We ran DD-PBE0 on HSE06 geometries on a Mg–K defect pair (Mg_Si–K_i) in quartz (silica) (#154) (charge 0, spin 1/2, about C1 symmetry, nucleus: K with 9 O at 2.43 to 3.07 Å and 1 Mg at 2.78 Å, part of the defect, 4.28 Å from the atom with the most spin) (remark: HSE06, which gave the structure, may spread the hole too far; the isotropic part lacks core polarization) and found that its isotropic hyperfine constant a_iso of potassium-39 is 1.50 MHz and its b for ³⁹K (A∥ = a + 2b) is 0.62 MHz.